Crystal, Symmetry, Theory, Bulk modulus K [GPa], experiment
Ge1 Mg1 N4 Sc2, I-42m, PET-OMat-S+D3(BJ) (machine-learned potential), 143, -
Hf2 O7 Ra2 Sr1, I4/mmm, PET-MAD-S 1.6 (machine-learned potential), 120, -
Ag1 Al1 In4 Se8, P-42m, PET-OMAD-S (machine-learned potential), 28, -
Al3 N6 Sc2 Y1, P-3m1, PET-OMat-S (machine-learned potential), 204, -
Cd3 Sb2, P-3m1, PET-MAD-S 1.6 (machine-learned potential), 45, -
Cu1 Mg1 Zn1, Pm, PBEsol, 77, Cu1 Mg1 Zn1 (phase not stated): bulk modulus = 58 GPa
As1 Ba2 S6 Sc1, Fm-3m, PBEsol, 60, -
As1 Hg2 P2 Pb2 Sb1, C2, PBEsol, 50, -
Cd1 Pb5 Se3 Te3, P3m1, PET-MAD-S 1.6 (machine-learned potential), 45, -
Al2 Ca1 Zn1, R-3m, PET-OMAD-S (machine-learned potential), 45, -
Mn2 Nb3 Ta1, Fmm2, PBEsol, 198, -
Cs2AcLaSeS3, Pm, PBEsol, 37, -
In1 Ir1 Nb1, P-62m, PBEsol, 209, -
BAl3P3Sb, Amm2, PBEsol, 87, -
Bi1 F6 Ga1, R-3, PBEsol, 13, -
Cd1 Pb3 S4, R-3m, PBEsol, 65, -